Simulation summary

formula & symmetry & case & theory & remark & result \\
\hline
Ruddlesden-Popper Ba2ZrO4 & I4/mmm, No. 139 & Ba vacancy (VBa) & r2SCAN with HSE06 band edges & further charges may be stable & unpaired-spin count for q = +2 0.00; unpaired-spin count for q = -1 1; unpaired-spin count for q = -2 0.00 \\
wurtzite AlAs & P63mc & V on Al's site & r2SCAN with HSE06 band edges & - & unpaired-spin count for q = +1 1; unpaired-spin count for q = 0 2; unpaired-spin count for q = -1 3 \\
MgBe2S3 & Cc & F on S's site, site 4a at 0.35 0.4 0.09 & r2SCAN with HSE06 band edges & - & unpaired-spin count for q = +1 0.00; unpaired-spin count for q = 0 1; unpaired-spin count for q = -1 0.00 \\
K2GeSe3 & P-1 & As on Se's site, site 2i at 0.28 0.96 0.47 & r2SCAN+rVV10 with HSE06 band edges & - & unpaired-spin count for q = +1 0.00; unpaired-spin count for q = 0 1; unpaired-spin count for q = -1 0.00 \\